{"formula": "TaPd5Al4", "sg": "P4/mmm", "case": "(110) surface, 6.3 Å film", "xc": "PET-OMat-S (machine-learned potential)", "surface energy [J/m²]": 1.30}
{"formula": "Hf2CN4(10-11) surface", "sg": "P-3m1", "case": "thickness t = 11.3 Å", "xc": "rMS-RPBEl", "remark": "doubtful: it includes the strain energy of another functional's geometry", "surface energy [J/m²]": 0.79}
{"formula": "Mg4LaIr2(001) surface", "sg": "P4_2/mnm", "case": "thickness t = 10.0 Å", "xc": "PET-OMat-S (machine-learned potential)", "surface energy [J/m²]": 1.09}
{"formula": "Y2RhSn(010) surface", "sg": "P2_1/m", "case": "thickness t = 3.9 Å", "xc": "optB88-vdW", "remark": "doubtful: it includes the strain energy of another functional's geometry", "surface energy [J/m²]": 1.18}
{"formula": "SrZnGa2Sn", "sg": "Imm2", "case": "(100) surface, 8.9 Å film", "xc": "r2SCAN+SOC", "surface energy [J/m²]": 0.63}
{"formula": "AuCuF6(010) surface", "sg": "P2_1/c", "case": "thickness t = 5.5 Å", "xc": "HISS", "remark": "doubtful: it includes the strain energy of another functional's geometry", "surface energy [J/m²]": -0.14}
{"formula": "InGa2Sb3(110) surface", "sg": "Cmc2_1", "case": "thickness t = 4.3 Å", "xc": "HSE06 hybrid DFT", "surface energy [J/m²]": 0.37}
{"formula": "Ga3Al2P4Sb(010) surface", "sg": "Imm2", "case": "thickness t = 5.9 Å", "xc": "DFT (PBEsol)", "surface energy [J/m²]": 0.86}
{"formula": "YIrO4(001) surface", "sg": "P2_1/c", "case": "thickness t = 7.2 Å", "xc": "HSE06 hybrid DFT", "remark": "doubtful: it includes the strain energy of another functional's geometry", "surface energy [J/m²]": 1.20}
{"formula": "FePt2", "sg": "I4/mmm", "case": "(101) surface, 13.2 Å film", "xc": "DFT (PBEsol)", "surface energy [J/m²]": 2.32}
{"formula": "CoPtCuAl5(110) surface", "sg": "P4mm", "case": "thickness t = 10.0 Å", "xc": "r2SCAN+rVV10", "remark": "doubtful: it includes the strain energy of another functional's geometry", "surface energy [J/m²]": 1.67}
{"formula": "Ta2Co3Au2", "sg": "R-3m", "case": "(0001) surface, 6.6 Å film", "xc": "BEEF-vdW", "surface energy [J/m²]": 1.08}